Calculated properties

Q: What does LAK on r²SCAN geometries give for a Ga atom (neighbours O at 1.83, 1.85 and 1.89 Å; nearest metal Ga at 3.10 Å; 2.04 Å from the defect) with the most spin in its sphere at an O vacancy (charge +1; the missing O was bonded to 1 In and 3 Ga; nearest metals Ga at 2.0 Å, Ga at 2.3 Å, Ga at 2.4 Å, In at 2.5 Å and Ga at 3.7 Å) in InGaZnO4 (amorphous) (remark: not checked against measurements; a learned potential made the glass; it may ionize in a larger cell; the isotropic part lacks core polarization; this form is never the stable one in HSE06)?
A: The isotropic hyperfine coupling a_iso of gallium-69 is 2467 MHz, the ⁶⁹Ga principal hyperfine coupling (smallest in magnitude) is 2397 MHz, the ⁶⁹Ga hyperfine coupling A_yy (intermediate-magnitude principal value) is 2398 MHz and the largest-magnitude principal value of the ⁶⁹Ga hyperfine tensor is 2606 MHz.

Q: What does HSE06 on r²SCAN geometries give for a Ga atom (neighbours O at 1.77, 1.82, 1.85 and 1.88 Å; nearest metal Ga at 2.75 Å; 4.29 Å from the defect) at an O vacancy holding one H (charge 0; as H on metal; the missing O was bonded to 3 Ga; nearest metals Ga at 1.8 Å, Ga at 1.9 Å, Ga at 2.1 Å, Ga at 3.1 Å and Ga at 3.3 Å) in Ga2O3 (amorphous) (remark: not checked against measurements; a learned potential made the glass; this method's Ga and In couplings were 30 to 70% too small in two measured radicals; the isotropic part lacks core polarization; this form is never the stable one in HSE06)?
A: The isotropic hyperfine coupling a_iso of gallium-69 is 49.4 MHz, the ⁶⁹Ga principal hyperfine coupling (smallest in magnitude) is 47.2 MHz, the ⁶⁹Ga hyperfine coupling A_yy (intermediate-magnitude principal value) is 48.7 MHz and the largest-magnitude principal value of the ⁶⁹Ga hyperfine tensor is 52.3 MHz.

Q: What does DFT-r2SCAN give for a Ga atom (neighbours O at 1.81, 1.83, 1.89 and 1.89 Å; nearest metal Ga at 2.99 Å; 4.85 Å from the defect) at an O vacancy holding one H (charge 0; as H on metal; the missing O was bonded to 2 Ga; nearest metals Ga at 1.6 Å, Ga at 1.9 Å, Ga at 2.6 Å, In at 3.2 Å and Ga at 3.5 Å) in amorphous InGaO_x (In/Ga = 1/2) (remark: not checked against measurements; a learned potential made the glass; it may ionize in a larger cell; this method's Ga and In couplings were 30 to 70% too small in two measured radicals; the isotropic part lacks core polarization; this form is never the stable one in HSE06)?
A: The isotropic hyperfine coupling a_iso of gallium-69 is 85.6 MHz, the ⁶⁹Ga principal hyperfine coupling (smallest in magnitude) is 83.3 MHz, the ⁶⁹Ga hyperfine coupling A_yy (intermediate-magnitude principal value) is 83.4 MHz and the largest-magnitude principal value of the ⁶⁹Ga hyperfine tensor is 90.1 MHz.

Q: What does DFT-r2SCAN give for a Ga atom (neighbours O at 1.79, 1.86, 1.89 and 1.90 Å; nearest metal Ga at 2.96 Å; 5.03 Å from the defect) at an O vacancy (charge +1; the missing O was bonded to 1 Ga and 2 Zn; nearest metals Zn at 1.6 Å, Zn at 2.0 Å, Ga at 2.8 Å, Ga at 3.2 Å and Ga at 3.4 Å) in amorphous GaZnO_x (Ga/Zn = 1/1) (remark: not checked against measurements; a learned potential made the glass; this method's Ga and In couplings were 30 to 70% too small in two measured radicals; the isotropic part lacks core polarization; this form is never the stable one in HSE06)?
A: The isotropic hyperfine coupling a_iso of gallium-69 is 47.2 MHz, the ⁶⁹Ga principal hyperfine coupling (smallest in magnitude) is 45.6 MHz, the ⁶⁹Ga hyperfine coupling A_yy (intermediate-magnitude principal value) is 45.7 MHz and the largest-magnitude principal value of the ⁶⁹Ga hyperfine tensor is 50.3 MHz.